DFT results

compound & space group & system & lab value & functional & remark & result \\
\hline
In₂SSe₂ & R3̄m & - & - & rMGGAC & - & computed minimum direct energy gap 1.323 eV \\
InAl₂Se₃ & C2/m & - & - & HSE06+D3(BJ) & - & computed minimum direct energy gap 2.252 eV; hole conductivity effective mass (directional harmonic mean) 0.817 m_0; polycrystalline shear modulus in the Voigt-Reuss-Hill approximation 16.84 GPa; E_VRH 42.75 GPa; Voigt-Reuss-Hill Poisson ratio ν_VRH 0.269 \\
NaVOBr3Cl & P1 & - & - & DD-PBE0+SOC & - & computed minimum direct energy gap 1.874 eV \\
MgCd2ZnS4 & Pmm2 & - & - & TASK & - & computed minimum direct energy gap 3.417 eV \\
In₂Al₄P₃Sb₃ & P3m1 & - & - & hybrid DFT (HSE06) & - & computed minimum direct energy gap 1.055 eV; hole conductivity effective mass (directional harmonic mean) 0.250 m_0 \\
Nowotny–Juza lithium zinc phosphide & - & - & - & MVS & - & computed minimum direct energy gap 2.949 eV \\
chalcopyrite zinc tin antimonide & - & -1% [110] uniaxial strain & unstrained ZnSnSb2 (chalcopyrite, I-42d): band gap = 0.4 eV & mBJ & - & computed minimum direct energy gap 0.385 eV \\
tetragonal lanthanum vanadate & - & - & - & hybrid DFT (HSE06) & - & computed minimum direct energy gap 4.534 eV \\
Zr2Ni2AlSb & I-42d & - & - & hybrid DFT (HSE06) & - & computed minimum direct energy gap 0.752 eV \\
stannite Cu₂ZnSiTe₄ & I4̄2m & -1.5% [110] uniaxial strain & unstrained Cu2ZnSiTe4 (stannite, I-42m): band gap = 1.47 eV (300 K, direct) & hybrid DFT (HSE06) & doubtful: the cell isn't fully relaxed & computed minimum direct energy gap 1.182 eV; elastic strain energy 1.430 meV atom⁻¹; uniaxial stress σ (positive in tension) -1.753 GPa \\
MgScAlS₄ & Imma & - & - & r2SCAN+rVV10 & - & computed minimum direct energy gap 1.466 eV \\
BaSrAl₂Ga₂O₈ & P3̄ & - & - & DD-RSH-CAM & - & computed minimum direct energy gap 7.498 eV \\
boron monoselenide (BSe) & P3̄m1 & - & - & r2SCAN+rVV10 & - & computed minimum direct energy gap 3.280 eV \\
CsKSeS & P3m1 & - & - & hybrid DFT (HSE06) & - & computed minimum direct energy gap 2.369 eV \\
NaSrSCl & R3m & - & - & RS-DDH & - & computed minimum direct energy gap 5.245 eV \\
SrSc₂TiO₆ & P3̄m1 & - & - & DD-r2SCANH & - & computed minimum direct energy gap 4.095 eV \\
LiNbSeO₆ & R3 & - & - & DFT (LDA) & - & computed minimum direct energy gap 2.163 eV \\
Hg2Zn4S3Se3 & P3m1 & +2% uniaxial strain along [0001] & - & DD-r2SCANH & - & computed minimum direct energy gap 1.653 eV \\
SrZn₂F₆ & C2/m & (001) biaxial strain, ε_∥ = +2.4%, ε_⊥ = 0 & - & hybrid DFT (HSE06) & - & computed minimum direct energy gap 7.107 eV \\
Al3PSb2 & I-4m2 & -0.5% biaxial strain in the (110) plane & - & r2SCANh & - & computed minimum direct energy gap 1.614 eV \\
TlVOBr₃Cl & P1 & - & - & hybrid DFT (HSE06) & - & computed minimum direct energy gap 1.284 eV \\
Ga₅P₄Sb & I4̄m2 & - & - & DFT-PBEsol & - & computed minimum direct energy gap 0.685 eV \\
In₃Al₃As₂Sb₄ & P3m1 & - & - & r2SCANh+SOC & - & computed minimum direct energy gap 0.178 eV \\
Sr₂YInAg₂Se₆ & Cm & - & - & hybrid DFT (HSE06) & - & computed minimum direct energy gap 1.265 eV \\